[BEEF-vdW] La2PdAu3Ge4 (space group P-4m2), In substituting for Ge (site 2 of 3), 1 in 16 (remark: doubtful: it includes the strain energy of another functional's geometry): substitution energy = 0.0 eV